Calculated properties

Formula & Symmetry & Theory & Spin polarisation of the current, negative for the minority spin [%] & Lowest plasma frequency of any direction [eV] & Highest plasma frequency of any direction [eV] & Resistivity times mean free path [10⁻¹⁶ Ω m²] & Resistivity times mean free path, along the best axis [10⁻¹⁶ Ω m²] & Resistivity times mean free path, along the worst axis [10⁻¹⁶ Ω m²] \\
\hline
ThCr2Si2-type Co$_{2}$ScSi$_{2}$ & - & r2SCAN & 0.00 & 3.54 & 5.12 & 14.4 & 10.4 & 17.8 \\
Co$_{2}$YSi$_{2}$ & I4/mmm & r2SCAN & 0.00 & 3.47 & 5.08 & 14.9 & 10.8 & 18.3 \\
Al$_{2}$Ac & I4$_{1}$/amd & r2SCAN & 0.00 & 3.63 & 3.65 & 18.2 & 18.0 & 18.3 \\
Cu$_{2}$NiTi & Pmmn & r2SCAN & 0.00 & 2.92 & 4.78 & 13.3 & 8.6 & 20.1 \\
Ni31Si12 & P321 & r2SCAN & 0.00 & 1.70 & 1.98 & 23.8 & 21.6 & 29.9 \\
Ni$_{3}$Zr$_{2}$Si & P6$_{3}$/mmc & r2SCAN & 0.00 & 2.45 & 2.69 & 17.6 & 15.5 & 24.0 \\
Al$_{2}$Th & I4$_{1}$/amd & r2SCAN & 0.00 & 1.48 & 1.63 & 102.6 & 98.2 & 112.6 \\
Rh$_{3}$ReW$_{2}$ & P2/c & r2SCAN & 0.00 & 4.88 & 5.97 & 10.1 & 8.1 & 12.0 \\